- bilayer of GaSe-type Ga2SeTe (Se-Ga-Ga-Te from the bottom) on SnSe2 in AbC BaaB stacking, stacking notation starts at the bottom, capitals mark anions, common in-plane lattice imposed on the layers: optB86b-vdW (remark: not checked against measurements; rough, as the gap is nearly or fully closed) valence band maximum relative to the vacuum above -5.031 eV, conduction band minimum relative to the vacuum above -5.012 eV
- 1L Ga2S2Se (α-In2Se3 prototype, bottom→top S-Ga-S-Ga-Se), relaxed from a polar start, tetrahedral metal below and octahedral metal above: PBEsol with spin-orbit coupling (remark: not checked against measurements) valence band maximum relative to the vacuum above (at Γ) -5.849 eV, conduction band minimum relative to the vacuum above (at Γ) -5.033 eV
- 5-layer stack of InSe in AbbA BccB CaaC BccB CaaC stacking, sites labeled bottom to top, uppercase for anions and lowercase for cations: HSE06 on r2SCAN+rVV10 geometries (remark: not checked against measurements) valence band maximum relative to the vacuum above (at 0.09 of the way from Γ to M) -5.879 eV, share of the valence band maximum on layer 1 from the bottom 10 %, share of the valence band maximum on layer 2 from the bottom 24 %, share of the valence band maximum on layer 3 from the bottom 31 %, share of the valence band maximum on layer 4 from the bottom 25 %, share of the valence band maximum on layer 5 from the bottom 10 %
- PtSe2/In2Te3 heterobilayer with polar α-In2Se3-type In2Te3, 2×2/√3×√3 interface, twist θ = 30°, polar sheet strained to commensurability, its P toward PtSe2, contact on its CN = 4 side: r2SCAN+rVV10 (remark: not checked against measurements) valence band maximum relative to the vacuum above (at 0.40 of the way from Γ to K in the supercell's folded zone) -4.815 eV, share of the valence band maximum on layer 1 from the bottom 100 %, share of the valence band maximum on layer 2 from the bottom 0.00 %, conduction band minimum relative to the vacuum above (at M in the supercell's folded zone) -4.392 eV, share of the conduction band minimum on layer 1 from the bottom 6 %, share of the conduction band minimum on layer 2 from the bottom 94 %
- Ga2SeTe2 monolayer, α-In2Se3 structure, selenium-gallium-tellurium-gallium-tellurium from the bottom, relaxed from a polar start, tetrahedral metal below and octahedral metal above: DFT (r2SCAN) (remark: not checked against measurements; rough, as the gap is nearly or fully closed; the polar form is unstable; another form is lower than the polar one) valence band maximum relative to the vacuum above -5.124 eV, conduction band minimum relative to the vacuum above -5.204 eV
- AbC/AbC-stacked PtSSe over HfS2 (Se, Pt and S planes from the bottom up), stacking notation starts at the bottom, capitals mark anions, common in-plane lattice imposed on the layers: rev-vdW-DF2 with spin-orbit coupling (remark: not checked against measurements) valence band maximum relative to the vacuum above (at 0.41 of the way from Γ to K) -6.437 eV, share of the valence band maximum on layer 1 from the bottom 1 %, share of the valence band maximum on layer 2 from the bottom 99 %, conduction band minimum relative to the vacuum above (at M) -6.060 eV, share of the conduction band minimum on layer 1 from the bottom 99 %, share of the conduction band minimum on layer 2 from the bottom 1 %
- bilayer of GaSe-type In2SSe (S-In-In-Se from the bottom) in AbbA BccB stacking, sites labeled bottom to top, uppercase for anions and lowercase for cations: DFT-LDA (remark: not checked against measurements) valence band maximum relative to the vacuum above -5.831 eV, conduction band minimum relative to the vacuum above -4.640 eV
- a 5-layer stack of MoSe2 in AbA BcB CaC BcB AbA stacking, sites lettered from the bottom, anions in capitals: HSE06 on r2SCAN+rVV10 geometries (remark: not checked against measurements) valence band maximum relative to the vacuum above (at Γ) -5.358 eV, share of the valence band maximum on layer 1 from the bottom 4 %, share of the valence band maximum on layer 2 from the bottom 24 %, share of the valence band maximum on layer 3 from the bottom 44 %, share of the valence band maximum on layer 4 from the bottom 24 %, share of the valence band maximum on layer 5 from the bottom 4 %
- monolayer InS (GaSe type) on monolayer ZrSe2, antiparallel-stacked, AbC AccA, stacking notation starts at the bottom, capitals mark anions, common in-plane lattice imposed on the layers: DFT-LDA (remark: not checked against measurements) valence band maximum relative to the vacuum above -5.816 eV, conduction band minimum relative to the vacuum above -5.420 eV
- SnS-structured monolayer PbSnSSe with Sn and Se uppermost and Pb and S lowermost, optimized after seeding polar displacements: DFT (PBEsol) (remark: not checked against measurements; it has no polar well) valence band maximum relative to the vacuum above -4.380 eV, conduction band minimum relative to the vacuum above -3.538 eV
- heterobilayer with SnS2 on top of polar CuBiP2S6, (√3×√3)R30° on (1×1), polar layer strained to fit, with SnS2 on its Cu-free face and its dipole pointing away from that face: r2SCAN+rVV10 (remark: not checked against measurements) valence band maximum relative to the vacuum above (at 0.47 of the way from Γ to M in the supercell's folded zone) -6.438 eV, share of the valence band maximum on layer 1 from the bottom 98 %, share of the valence band maximum on layer 2 from the bottom 2 %, conduction band minimum relative to the vacuum above (at M in the supercell's folded zone) -5.157 eV, share of the conduction band minimum on layer 1 from the bottom 3 %, share of the conduction band minimum on layer 2 from the bottom 97 %
- bilayer of GaSe-type GaInS2 (S-In-Ga-S from the bottom) on PtSe2 in AbC AbbA stacking, stacking notation starts at the bottom, capitals mark anions, common in-plane lattice imposed on the layers: r2SCAN+rVV10 (remark: not checked against measurements) valence band maximum relative to the vacuum above (at 0.25 of the way from Γ to K) -5.426 eV, share of the valence band maximum on layer 1 from the bottom 82 %, share of the valence band maximum on layer 2 from the bottom 18 %, conduction band minimum relative to the vacuum above (at 0.48 of the way from Γ to M) -3.883 eV, share of the conduction band minimum on layer 1 from the bottom 94 %, share of the conduction band minimum on layer 2 from the bottom 6 %
- BP on WSSe (S-W-Se from the bottom) in AbA Ba stacking, stacking notation starts at the bottom, capitals mark anions, common in-plane lattice imposed on the layers: optB86b-vdW (remark: not checked against measurements) valence band maximum relative to the vacuum above -5.177 eV, conduction band minimum relative to the vacuum above -4.355 eV
- heterobilayer of ZrSSe over SnS2, stacked AbC AcB, with atomic planes S, Zr, Se from the bottom up in the upper layer, stacking notation starts at the bottom, capitals mark anions, common in-plane lattice imposed on the layers: HSE06 on r2SCAN+rVV10 geometries (remark: not checked against measurements) valence band maximum relative to the vacuum above (at Γ) -6.375 eV, share of the valence band maximum on layer 1 from the bottom 0.00 %, share of the valence band maximum on layer 2 from the bottom 100 %, conduction band minimum relative to the vacuum above (at M) -5.178 eV, share of the conduction band minimum on layer 1 from the bottom 38 %, share of the conduction band minimum on layer 2 from the bottom 62 %
- PtSSe-GaS heterobilayer in AbbA BcA stacking with PtSSe uppermost, its Se atoms at the interface, Pt in the middle and S outermost, stacking notation starts at the bottom, capitals mark anions, common in-plane lattice imposed on the layers: optB86b-vdW (remark: not checked against measurements) valence band maximum relative to the vacuum above -6.502 eV, conduction band minimum relative to the vacuum above -4.966 eV
- bilayer of WSiGeN4 (N-Si-N-W-N-Ge-N from the bottom) on WSi2N4 in AbBcBbA CaAbAaC stacking, stacking notation starts at the bottom, capitals mark anions, common in-plane lattice imposed on the layers: r2SCAN+rVV10 (remark: not checked against measurements) valence band maximum relative to the vacuum above (at Γ) -5.677 eV, share of the valence band maximum on layer 1 from the bottom 7 %, share of the valence band maximum on layer 2 from the bottom 93 %, conduction band minimum relative to the vacuum above (at K) -3.788 eV, share of the conduction band minimum on layer 1 from the bottom 100 %, share of the conduction band minimum on layer 2 from the bottom 0.00 %